Computed values

## orthorhombic CKN in #59
hybrid DFT (HSE06) results
Debye temperature from elastic constants: 229.7 K
observed: CKN (NaCl type, Fm-3m): Debye temperature = 123 K (from elastic constants)